Computed values

compound & space group & system & theory & remark & result \\
\hline
amorphous oxide with a metal composition of In:Ga:Zn = 3:1:1 & - & O atom (bonded to 4 In; 3.72 Å from the defect) at interstitial H (charge -1; as a hydroxyl; nearest metals In at 2.7 Å, In at 2.7 Å, In at 3.0 Å, In at 3.3 Å and In at 3.5 Å) & r2SCAN & not checked against measurements; a learned potential made the glass; it may ionize in a larger cell; metals trap two of the electrons, and in HSE06 such forms are almost never as stable as charge +1; without the cell's charged background, about 0.2 eV higher per unit of positive charge; with the core hole its sign may differ & initial-state O 1s binding-energy shift (relative to its element's mean in the defect-free film) 0.01 eV; initial-state O 1s binding-energy shift (relative to the same atom without the defect) -0.03 eV \\
freestanding (101)-oriented tetragonal HfO$_{2}$ (P42/nmc) thin film with a thickness of 5 cation layers & - & indexed with a = 3.6 Å, b = 3.6 Å, c = 5.2 Å, coverage of 1 HCl per 45 Å² on each surface & r2SCAN+rVV10 & not checked against measurements & surface energy (mean of both faces, relative to the crystal and free HCl at 0 K) 0.77 J/m2; energy relative to the bulk monoclinic (P21/c) phase and free HCl at 0 K 342.7 meV per cation; energy of the crystal that it was cut from relative to the bulk monoclinic (P21/c) phase 127.8 meV per cation; energy change from the bare film (per HCl taken up, negative if favorable) -2.195 eV \\
4H-silicon carbide & - & Ir at an interstitial site, spin-polarized, total moment 0 μB at charge state +3 and 1 μB at charge state +2 & HSE06 & one charge is never the lowest (negative U) & mass-weighted displacement ΔQ between the charge states (+3/+2) 1.23 amu^½ Å; largest displacement of an atom between the charge states (+3/+2) 0.12 Å \\
gaseous BBr3(PMe3) & - & name: tribromo(trimethylphosphine)boron & binary-encounter-Bethe (BEB) theory on Hartree-Fock orbitals with an ωB97M-V threshold & not checked against measurements & electron-impact ionization rate coefficient (Maxwellian electrons, kT = 2 eV) 8.1e-16 m³/s; electron-impact ionization rate coefficient (Maxwellian electrons, kT = 3 eV) 6.3e-15 m³/s; electron-impact ionization rate coefficient (Maxwellian electrons, kT = 5 eV) 3.9e-14 m³/s; electron-impact ionization rate coefficient (Maxwellian electrons, kT = 10 eV) 1.9e-13 m³/s \\
amorphous In-Ga-Zn oxide (In:Ga:Zn = 4:2:3) & - & Zn atom (bonded to 4 O at 1.95 to 2.01 Å), defect-free, quenched sample 4 & HSE06 on r2SCAN geometries & such values missed their lab check; a learned potential made the glass; the sign means little, as η is near 1 & quadrupole coupling C_Q of ⁶⁷Zn -14.8 MHz \\
the gas-phase dissociation Te(OH)(OMe)⁻ → Te(OMe) + OH⁻ & - & - & ωB97M-V//ωB97X-D3(BJ) & not checked against measurements & dissociation energy at 0 K 2.20 eV \\
removal of one chlorine atom from an isolated LaCl$_{2}$(SH) molecule to leave LaCl(SH) & - & - & ωB97M-V//ωB97X-D3(BJ) & not checked against measurements & bond dissociation energy at 0 K 5.44 eV \\
reaction of gaseous NbI$_{5}$ with 9/2 SiH$_{3}$CH$_{3}$(g) to give solid NbSi$_{2}$, 5/2 SiI$_{2}$(g), 27/4 H$_{2}$(g) and 9/2 CH$_{3}$(g) & - & - & optB88-vdW//rev-vdW-DF2 & this method missed its lab check, putting depositions too far uphill & electronic reaction energy 11.45 eV; reaction free energy with each gas at 1 bar (200 °C) 5.45 eV; reaction free energy with each gas at 1 bar (300 °C) 4.37 eV; reaction free energy with each gas at 1 bar (400 °C) 3.28 eV \\
tetragonal SrAg$_{2}$Si$_{2}$ & No. 139 & - & r2SCAN with spin–orbit coupling & not checked against measurements & product ρλ of resistivity and mean free path (constant mean free path, along a) 17.5 ×10⁻¹⁶ Ω m²; product ρλ of resistivity and mean free path (constant mean free path, along c) 12.5 ×10⁻¹⁶ Ω m²; product ρλ of resistivity and mean free path (constant mean free path, averaged over directions) 15.4 ×10⁻¹⁶ Ω m² \\
CCCC(a) → CCC(a) + C(a) on a tetragonal MoSi$_{2}$(112) slab terminated by Si & - & - & harmonic transition-state theory on r2SCAN+rVV10//rev-vdW-DF2 & the same calculation in rev-vdW-DF2 missed its lab check on barriers; the surface itself rearranges & log10 of the backward rate constant in s⁻¹ (300 °C, per site at unit coverages) 0.2 \\
wurtzite AlN & P63mc & Si on N's site, charge +1, spin 1, about Cs symmetry, nucleus: Al with 4 N at 1.86 to 1.93 Å, 4.7 Å from the atom with the most spin, mean of 2 alike & DD-PBE0 on HSE06 geometries & - & net spin on the atom (in its Voronoi cell) 0.008 electrons \\
aqueous-phase scission of the silicon–oxygen bond in SiF$_{3}$-OSiH$_{3}$ (a molecular model for SiO$_{2}$) by H$_{3}$PO$_{4}$ & - & associative attack at 1 molar etchant, with 3 more water molecules included explicitly & ωB97M-V/SMD//B3LYP-D4 & this method missed its lab check & electronic energy of the third intermediate relative to the separated reactants (adduct) -56.0 kJ/mol; electronic energy of the fourth transition state relative to the separated reactants (Si-O breaks and H transfer) -18.7 kJ/mol; electronic energy of the product complex relative to the separated reactants -45.1 kJ/mol \\